DFT results

- aqueous [MoO₃(HPO₄)]²⁻ ion, tetrahedral, singlet, ligand bound by 1 phosphoryl O, protonated at phosphoryl O; ligand, in any protonation state: phosphate: B3LYP-D4/C-PCM with 12 explicit outer waters average Mo–O(phosphoryl) bond length 1.899 angstrom, ⟨r(Mo–O_oxo)⟩ 1.737 angstrom, number of hydrogen bonds accepted from the solute by outer-shell water molecules 1, number of HOH···solute hydrogen bonds from the outer waters 10